Simulation summary

We ran DFT-HSE06 on Ni2AlSi3 in C2221 and found that its energy of formation is -0.46 eV/atom.

When a neutral Co vacancy (VCo) in ZrCoPt2 in P4/mmm, no. 123 (32-atom supercell, referenced to the pure elements) is calculated with MACE-MPA-0 (machine-learned potential), the defect formation energy is 0.82 eV.

We ran SOGGA on InAl2P2As in Imm2, no. 44 and found that its volume is 22.6 Å³/atom.

We ran SevenNet-l3i5 (machine-learned potential) on a neutral Zn vacancy (VZn) in Ni3Zn in I4/mmm, no. 139 (32-atom supercell, Ni-rich conditions) and found that its defect formation energy is 1.44 eV.